formula & system & theory & remark & log₁₀ of the Arrhenius prefactor for the surface reaction starting from the adsorbed state, in s⁻¹, at 250 °C & log10 of the forward rate constant from the adsorbed state (s⁻¹) at 250 °C \\
\hline
a-HfO$_{2}$ with a surface OH coverage of 6.7 per nm² & reaction O-H* + HfCp(NMe2)3 → O-Hf(C5H5)(NMe2)2* + HNMe2 (HfCp(NMe2)3 = (cyclopentadienyl)tris(dimethylamido)hafnium) at a full inhibitor layer of HCOOH (bound by HCOOH + OH* → CHO2* + H2O; 6.7 per nm²), less one molecule per cell,, surface cell area 1.19 nm², p = 10 Pa & transition-state theory on r2SCAN+rVV10 & not checked against measurements; a lower path may exist; a surface atom is drawn up, over an unknown barrier; from a constrained structure, not a true saddle; one patch of a glass that a learned potential made; other bonds change too; the top may be a constrained point on the way into the layer; with estimated vibrations & 8.1 & -12.1 \\
a-SiO$_{2}$ with a surface OH coverage of 4.1 per nm² & reaction O-H* + AlMe2(OiPr) → O-AlMe(OiPr)* + CH4 (AlMe2(OiPr) = isopropoxodimethylaluminium) at a full inhibitor layer of bis(dimethylamino)dimethylsilane (bound by SiMe2(NMe2)2 + H* → SiC4H12N* + C2H7N; 2.1 per nm²), less one molecule per cell,, surface cell area 1.45 nm², p = 10 Pa & transition-state theory on r2SCAN+rVV10 & not checked against measurements; one patch of a glass that a learned potential made; the reference layer relaxed to a lower form; the slab has a lower form; with estimated vibrations & 10.9 & 0.7 \\